First-principles data

| crystal | space group | case | functional | remark | ionization energy [eV] |
|---|---|---|---|---|---|
| Ga2AlP2Sb | Cm | (010) surface, t_film = 8.0 Å | DFT-LDA | - | 5.2 |
| CdZn2STe2 | P3m1 | (11-20) surface, t_film = 8.5 Å | PBEsol+D3(BJ) | - | 5.5 |
| ordered GaTe0.5Se0.5 | P6_3mc | 2D slab, 3 layers thick | HSE06+D3 | doubtful | 6.0 |
| ordered Cd0.5Zn0.5S | Pmn2_1 | (110) surface, t_film = 10.2 Å | GGA-PBEsol | - | 5.9 |
| FeGeO3 clinopyroxene | C2/c | (001) surface, t_film = 10.0 Å | HSE06 hybrid DFT | - | 5.9 |
| ordered In0.75Al0.25As | P3m1 | (11-20) surface, t_film = 8.4 Å | optPBE-vdW | - | 5.4 |
| Ta2TiSiC4 | P3m1 | (11-20) surface, t_film = 4.9 Å | r2SCAN meta-GGA | - | 4.3 |
| Ti2GeO6 | P42/mnm | (001) surface, 4.4 Å film | LDA+U | - | 5.0 |